Computed values

We ran DFT-r2SCAN on Cs2TiClBr5 in I4mm and found that its ΔHf is -1.9 eV/atom.